Computed values

HSE06 predicts that Ba2PbScTi2O9 (space group P-3m1) (remark: without LO-TO splitting) has a highest zone-center phonon of 736 cm⁻¹. MACE-MPA-0 (machine-learned potential) predicts that NiCd8 (space group I4/mmm) (remark: without LO-TO splitting) has a highest zone-center phonon of 130 cm⁻¹. PBEsol gives Na3ClI2 (space group Imm2) (remark: without LO-TO splitting) a highest zone-center phonon of 197 cm⁻¹. rVV10 predicts that TiSnS2Se2 (space group P-3m1) (remark: without LO-TO splitting) has a highest zone-center phonon of 296 cm⁻¹. PET-MAD-S 1.6 (machine-learned potential) predicts that Nb2MoPt (space group P4/mmm) (remark: without LO-TO splitting) has a highest zone-center phonon of 223 cm⁻¹. PBEsol gives Na2AgAuTe2 (space group P-6m2) (remark: without LO-TO splitting) a highest zone-center phonon of 168 cm⁻¹. PET-MAD-S 1.6+D3(BJ) (machine-learned potential) predicts that C2H6N4Se2 (space group P2_1/c) (remark: without LO-TO splitting) has a highest zone-center phonon of 3324 cm⁻¹. SevenNet-l3i5+D3(BJ) (machine-learned potential) predicts that AuScO2 (space group R-3m) (remark: without LO-TO splitting) has a highest zone-center phonon of 611 cm⁻¹.